First-principles data

crystal	space group	system	experiment	method	remark	result
SrMg2Ir4Si4	I-42m	-3% uniaxial strain along [100]	-	mTASK	-	density of states N(E) averaged over approximately EF ± 0.4 eV 0.340 states/eV per atom
Mg2NbO3	C2/m	-	-	r2SCAN	doubtful: a missing or small moment may come from starting with too little spin, or none	density of states N(E) averaged over approximately EF ± 0.4 eV 0.324 states/eV per atom
Sc6CuTeSe	P-62m, No. 189	-	-	PBEsol	-	density of states N(E) averaged over approximately EF ± 0.4 eV 1.122 states/eV per atom; maximum zone-centre vibrational frequency of the computational cell 271.6 cm-1; total energy with respect to the P-6-ordered phase 2.042 meV/atom
PtSbS	P2_13, No. 198	at p = 2 GPa	-	HSE06	-	density of states N(E) averaged over approximately EF ± 0.4 eV 0.333 states/eV per atom
Fr8Pd4SbP3	Imm2, No. 44	-	-	r2SCAN	-	density of states N(E) averaged over approximately EF ± 0.4 eV 0.497 states/eV per atom
Ti3VO8	Immm, No. 71	-	-	WC	-	density of states N(E) averaged over approximately EF ± 0.4 eV 0.279 states/eV per atom; spin polarization around the Fermi energy 90.29 %; largest atomic spin magnetic moment 0.880 μB
SrCaIr2In8	Pmm2, No. 25	-	-	optB88-vdW	-	density of states N(E) averaged over approximately EF ± 0.4 eV 0.292 states/eV per atom
Mo3TiS7Te	Pm, No. 6	-	-	rev-vdW-DF2	-	density of states N(E) averaged over approximately EF ± 0.4 eV 0.404 states/eV per atom
NpNi2	R-3m, No. 166	-	-	PBEsol	-	density of states N(E) averaged over approximately EF ± 0.4 eV 1.956 states/eV per atom; largest atomic spin magnetic moment 2.961 μB
Mn3GeSn2	P6/mmm, No. 191	spin-unpolarized	-	optB88-vdW	-	density of states N(E) averaged over approximately EF ± 0.4 eV 1.692 states/eV per atom
Fe3Ir2PdNi6	Pmm2, No. 25	-	-	PBEsol	-	density of states N(E) averaged over approximately EF ± 0.4 eV 1.037 states/eV per atom; spin polarization around the Fermi energy -27.83 %; largest atomic spin magnetic moment 2.966 μB
La2Fe17	R-3m, No. 166	(0001) biaxial strain, ε = -1%	-	r2SCAN	-	density of states N(E) averaged over approximately EF ± 0.4 eV 0.673 states/eV per atom; spin polarization around the Fermi energy -54.72 %; largest atomic spin magnetic moment 2.714 μB
VPd3	Pm-3m	spins tetrahedral	-	LDA	-	density of states N(E) averaged over approximately EF ± 0.4 eV 1.245 states/eV per atom; largest atomic spin magnetic moment 1.078 μB; relative energy (FM start = 0) 78.59 meV per V atom
CdGeP2	Amm2, No. 38	-	-	PBEsol	-	density of states N(E) averaged over approximately EF ± 0.4 eV 0.251 states/eV per atom; total energy with respect to the I-42d-ordered phase 117.2 meV/atom
Hf4NbWN6	Amm2	-	-	r2SCAN	-	density of states N(E) averaged over approximately EF ± 0.4 eV 0.304 states/eV per atom; Hill-averaged shear modulus GH 172.7 GPa; isotropic Young's modulus in the Voigt–Reuss–Hill (VRH) scheme 433.8 GPa; VRH Poisson's ratio 0.256; isotropic aggregate VP 6.284 km s⁻¹; aggregate shear-wave velocity VS 3.600 km s⁻¹
Pd9InSn2	P4/mmm, No. 123	cell parameters taken from Ni9InSn2	-	r2SCAN	-	density of states N(E) averaged over approximately EF ± 0.4 eV 0.445 states/eV per atom
MgAl2Nb6C3	Cc, No. 9	-	-	r2SCAN	-	density of states N(E) averaged over approximately EF ± 0.4 eV 0.362 states/eV per atom; total energy with respect to the Cm configuration with 67% unlike-atom pairs 0.064 meV/atom
MnGe2	I4/mcm, No. 140	-	-	r2SCAN	-	density of states N(E) averaged over approximately EF ± 0.4 eV 0.452 states/eV per atom; spin polarization around the Fermi energy -16.33 %; largest atomic spin magnetic moment 2.477 μB
NiGaSe2	Amm2, No. 38	-	-	SOGGA	-	density of states N(E) averaged over approximately EF ± 0.4 eV 0.572 states/eV per atom
Cu2GeO3	Cm, No. 8	-	-	SOGGA11	-	density of states N(E) averaged over approximately EF ± 0.4 eV 0.407 states/eV per atom
CuSn2Sb3	Cc	at 2 GPa	-	N12	-	density of states N(E) averaged over approximately EF ± 0.4 eV 0.148 states/eV per atom
ScAuSn	Pnma, No. 62	-	-	PBEsol	-	density of states N(E) averaged over approximately EF ± 0.4 eV 0.632 states/eV per atom; Hill-averaged shear modulus GH 29.06 GPa; isotropic Young's modulus in the Voigt–Reuss–Hill (VRH) scheme 79.24 GPa; energy per atom referenced to the P-62m structure 7.34 meV/atom; VRH Poisson's ratio 0.363; isotropic aggregate VP 3.720 km s⁻¹
Mn3Rh	P-4m2, No. 115	+5.4% shear, axes [001] and [110]	unstrained Mn3Rh (cubic, Pm-3m): ordered moment = 3.5 μB (for Mn, 4.2 K)	TASK	-	density of states N(E) averaged over approximately EF ± 0.4 eV 0.481 states/eV per atom; largest atomic spin magnetic moment 3.750 μB
MnPd4Pt	C2/m, No. 12	(001) biaxial strain, ε = +1%	-	r2SCAN	-	density of states N(E) averaged over approximately EF ± 0.4 eV 0.976 states/eV per atom; largest atomic spin magnetic moment 4.149 μB